Computed values

Task: estimate the PBEsol result for the band of the Ge-H stretch of GeH bonded to Ge and two Si (one mode per cell) at the reacting site after the step GeH4(g) → GeH3* + H* (at the two atoms of one dimer (bare Ge and bare Ge)) on otherwise H-passivated Si(001)-(2×1) surface (2.4 nm² supercell) (remark: the product may have lower forms).
Answer: vibrational frequency in the harmonic approximation 2008 1/cm

Task: estimate the rev-vdW-DF2 result for the band of the bend of OH bonded to Si (the 2nd highest in wavenumber of 3 such; one mode per cell) at the reacting site after the step O-SiH2I* + H2O → O-SiH2(OH)* + HI (earlier: SiH2I2 binds at O-H and loses I as HI) on Q³ α-cristobalite SiO2(101) surface (4.9 SiOH nm⁻²) (1.6 nm² supercell) (remark: such values missed their lab check in r2SCAN+rVV10; the product may have lower forms).
Answer: vibrational frequency in the harmonic approximation 1021 1/cm